DFT results

Calculations on the RhCl₃/purge/Si₂H₆/purge sequence for thermal RhSi ALD on MnP-structured RhSi(011) with Si termination (cell axes b < a < c) (doses: 10 Pa for 2 s then 100 Pa for 10 s, with 5 s purges) with a mean-field microkinetic model on optB88-vdW//rev-vdW-DF2 (worse than guessing on published processes) (remark: this model missed its lab check; growth from the precursor alone may be false; some by-products' volatility is assumed; saturation is unsure, as dense layers rebuild the surface; unlimited, CVD-like growth from an endless supply of gas) yield a net Rh atom uptake per ALD cycle at 300 °C of 700 atoms/nm², a net Si atom uptake per ALD cycle at 300 °C of 940 atoms/nm², a net Rh atom uptake per ALD cycle at 400 °C of 18000 atoms/nm² and a net Si atom uptake per ALD cycle at 400 °C of 25000 atoms/nm². Calculations on thermal ALD of Rh on Rh(211) from [RhCl(PF3)2]2, then NH3 (doses: 10 Pa for 2 s then 100 Pa for 10 s, with 5 s purges) with a mean-field microkinetic model on RPBE//rev-vdW-DF2 (worse than guessing on published processes) (remark: this model missed its lab check; every site acts as a step edge in the model; unlimited, CVD-like growth from an endless supply of gas) yield a net Rh atom uptake per ALD cycle at 400 °C of 84 atoms/nm².